| Formula | Case | Functional | Remark | Result |
|---|---|---|---|---|
| dissociation of adsorbed SiF3CH3 into SiF2CH3* and F* on Si-terminated Mo3Si(110) | - | RPBE//rev-vdW-DF2 | - | energy of the transition state relative to the gas-phase reactant 1.28 eV |
| H-occupied O vacancy in amorphous Ga-Zn oxide with Ga:Zn = 1:1 | average over sites | HSE06 (relaxed in HSE06) | a learned potential made the glass; not checked against measurements; leaves out levels buried in the valence band, so may be too shallow; some of its traps are shallow in r2SCAN, and may ionise in a larger cell | filled Kohn-Sham defect level relative to the conduction band minimum (charge -1) -1.61 eV |
| Si(111), with one H on each top Si atom | etch step (*Si)SiF3 + HF(g) + H2O(g) → *SiH + H2O(g) + SiF4(g) (HF breaking the last Si-Si back bond, with H2O as the proton's relay), 1.15 nm² cell | RPBE//r2SCAN+rVV10 | not checked against measurements | co-adsorption energy of both molecules before reaction (negative if bound) -0.26 eV; reaction energy (from the separated reactants to the separated products) -1.27 eV; reaction energy (from the separated reactants to the adsorbed products, before desorption) -1.09 eV; desorption energy of both gaseous products -0.18 eV |
| surface dissociation step SiCl3I* + * → SiCl2I* + Cl* on Ni/Si-terminated NiSi(111) | - | harmonic transition-state theory on r2SCAN+rVV10//rev-vdW-DF2 | the same calculation in rev-vdW-DF2 missed its lab check on barriers | log10 of the forward rate constant in s⁻¹ (200 °C) 4.2; log10 of the forward rate constant in s⁻¹ (300 °C) 5.8; log10 of the forward rate constant in s⁻¹ (400 °C) 7.0; log10 of the backward rate constant in s⁻¹ (300 °C, per site at unit coverages) -9.9; log10 of the reaction probability per collision from the gas (300 °C) -5.9 |
| the Σ3 (111)[1-10] symmetric tilt grain boundary in bcc Ta | - | r²SCAN | not checked against measurements; a lower structure may exist; may depend on the cell's size | work of separation 4.56 J/m² |
| SiMe(NMe2)3 adsorbed on bare Cu(111) | associative (non-dissociative) adsorption at 1.14 nm⁻² | r2SCAN+rVV10 | - | net Bader charge on the adsorbate 0.01 e; work function change on adsorption -2.06 eV |
| aqueous-phase oxidation of GaCl2(H2O)-NH2 (a model cluster for GaN) with H2O2 at the Ga-N bond | 1 M etchant, +3 explicit H2O, multi-step oxidation | ωB97M-V/SMD//B3LYP-D4 | this method missed its lab check; probably too high, as this functional overestimates saddles with a long O-O bond; the metal has fewer neighbors than in many solids, so may react far more easily than its film; the metal may hold too few waters; ωB97M-V's barriers on metals are below measured ones | Gibbs energy barrier at 25 °C (largest rise from the reactants or any minimum reached first) 165.5 kJ/mol; log10 of the Eyring rate per bond in s⁻¹ (25 °C, 1 mol/L of etchant) -16.2 |
| pristine TiN(100) | reaction [C2H6N]* + Ru(dmbd)(CO)3 → [C2H6N]Ru(dmbd)(CO)2* + CO (Ru(dmbd)(CO)3 = tricarbonyl(2,3-dimethylbutadiene)ruthenium) at a full inhibitor layer of bis(dimethylamino)dimethylsilane (bound by SiMe2(NMe2)2 → SiC4H12N* + C2H6N*; 1.1 per nm²), 1.78 nm² surface unit cell, gas-phase pressure of 10 Pa | transition-state theory on rev-vdW-DF2//r2SCAN+rVV10 | not checked against measurements; from a constrained structure, not a true saddle; its electronic state is in doubt; with estimated vibrations | Arrhenius activation energy of the reaction from the adsorbed state (250 °C) 1.88 eV; log10 of the rate constant of the reaction from the adsorbed state in s⁻¹ (250 °C) -5.0; log10 of the reverse rate constant in s⁻¹ (250 °C) 7.5; log10 of the reaction probability per collision (250 °C) -20.3 |
| one H substituting for O in amorphous In-Ga-Zn oxide (In:Ga:Zn = 1:1:4) | average over sites | HSE06 (relaxed in HSE06) + transition-state theory with r2SCAN prefactors | a learned potential made the glass; not checked against measurements; in r2SCAN it would probably ionise first at some sites | log10 of the lowest-barrier hop's rate per second (charge +1, H moves among the metals, at 100 °C) -11.4; log10 of the lowest-barrier hop's rate per second (charge +1, H moves among the metals, at 250 °C) -4.3; log10 of the lowest-barrier hop's rate per second (charge +1, H moves among the metals, at 400 °C) -0.4 |
| fluorine-terminated (0001) surface of α-quartz SiO2 (9.7 F atoms per nm²) | etch step (*O)2SiF2 + CF4(g) → (*O)SiF3 + *OCF3 (CF4 breaking the Si-O back bond), supercell cross-section 1.44 nm² | r2SCAN+rVV10 | one edge is a state of the slab's back | highest occupied level of the slab (before the step, relative to vacuum) -9.36 eV; lowest unoccupied level of the slab (before the step, relative to vacuum) -2.79 eV |
| gaseous PdO(OH) | name: hydroxooxopalladium | ωB97M-V//ωB97X-D3(BJ) | spin-contaminated | change in the cation's energy on relaxing from the neutral's geometry -0.07 eV |
| an isolated pair of neutral Br and Pd atoms | lowest electronic state found, spin-unrestricted | scalar-relativistic r2SCAN | - | expectation value of S² (0.7 Å apart) 0.75; expectation value of S² (0.8 Å apart) 0.75; expectation value of S² (0.9 Å apart) 0.75; expectation value of S² (1 Å apart) 0.76; expectation value of S² (1.1 Å apart) 0.76; expectation value of S² (1.2 Å apart) 0.75 |
| the gas-phase dissociative electron attachment e⁻ + Pt(CO)2(PF3) → Pt(CO)2 + PF3⁻ | - | B2GP-PLYP-D3(BJ)//ωB97X-D3(BJ) | not checked against measurements | thermochemical threshold energy at 0 K 1.43 eV |
| breaking of the Si-O bond in a cluster model of SiO2, Si(OH)2F-OSiH3, on reaction with OH⁻ in the aqueous phase | with 3 extra explicit water molecules and 1 M etchant, via an associative route | B3LYP-D4/C-PCM | this method missed its lab check | Gibbs energy rise at 25 °C (between the two points that set ωB97M-V's barrier) 66.7 kJ/mol |
| wurtzite Zn0.67Mg0.33O with Hf on 4.17% of the cation sites and compensating vacancies on 4.17% of the cation sites | stress-free, one quasi-random Zn28Mg16Hf2O48 cell | r²SCAN | not checked against measurements | static permittivity perpendicular to c (at fixed strain) 7.28; static permittivity along c (at fixed strain) 11.41 |
| gas-phase reaction PH2(OEt) → PH2(OH) + C2H4 | - | PBE0-D3(BJ) | - | magnitude of the transition state's imaginary frequency 1527 cm-1; C-H distance in the transition state (breaking bond) 1.312 Å; O-C distance in the transition state (breaking bond) 2.048 Å; O-H distance in the transition state (forming bond) 1.334 Å |